Calculated properties

r²SCAN+U run on monoclinic LiFeGe2O6 (space group No. 15) finished: ∂Eg/∂p = -19.2 meV/GPa, calculated band gap volume deformation potential = 1.55 eV, calculated logarithmic volume derivative of the minimum direct bandgap = 1.12 eV, slope of ln(magnetic moment) vs. ln(volume) = 0.07, incompressibility K = 80.4 GPa
DFT-r2SCAN run on hexagonal K3NdSi2O7 (space group No. 193) (remark: 4f levels left out) finished: ∂Eg/∂p = 25.1 meV/GPa, calculated band gap volume deformation potential = -2.24 eV, calculated logarithmic volume derivative of the minimum direct bandgap = -2.24 eV, incompressibility K = 89.3 GPa